compound & case & functional & remark & separation of cation layers 1 and 2 (layer 1 at the face with the higher vacuum level) [Å] & separation of cation layers 2 and 3 (layer 1 at the face with the higher vacuum level) [Å] & separation of cation layers 3 and 4 (layer 1 at the face with the higher vacuum level) [Å] & separation of cation layers 4 and 5 (layer 1 at the face with the higher vacuum level) [Å] \\
\hline
substrate-free Hf$_{0.5}$Zr$_{0.5}$O$_{2}$ film 5 cation layers thick, cut parallel to the (010) plane of the monoclinic P21/c crystal & Hf and Zr in alternate planes, bare & r²SCAN+rVV10 & not checked against measurements; it may have no barrier to the lower form; only metastable & 2.398 & 2.646 & 2.609 & 2.611 \\